Computed values

With the study of doping limits (r2SCAN+rVV10, against HSE06's band edges), we obtain for BaIn$_2$P$_2$ in P6$_3$/mmc a p-type doping limit above the valence-band top of -1.05 eV and a n-type doping limit below the conduction-band bottom of 0.02 eV.

With DFT-r2SCAN, we obtain for the (010) ZrV$_{47}$N$_{24}$ surface in Cm a surface energy of 2.98 J/m2.

With DFT-r2SCAN, we obtain for a neutral S-site vacancy in skutterudite Sn$_3$Ir$_2$S$_3$ in R$\bar{3}$ (S-rich chemical potentials) a formation energy of 3.47 eV.

With DFT-r2SCAN, we obtain for the (311) Sc$_2$NiIr$_5$B$_2$ surface in P4/mbm (spin-unpolarized) a work function of 4.51 eV.